Calculated properties

At the r²SCAN+rVV10 level, iron substituting for copper (site 2 of 2) in trigonal Ni$_2$Ag$_2$Cu$_2$Al$_9$ in P3m1 (1 in every 6 substituted) shows an average DOS within approximately ±0.4 eV of the Fermi level of 0.213 states/eV per atom.
According to DFT (PBEsol), a neutral magnesium-site vacancy (next to 5 Mg, 8 Ni and 1 Sc) in tetragonal Mg$_3$ScNi$_4$ in P4/mmm (32-site supercell) (remark: doubtful: the average over energy may be far from the value at the Fermi level itself, and can even change the other way) has an average DOS within approximately ±0.4 eV of the Fermi level of 0.552 states/eV per atom.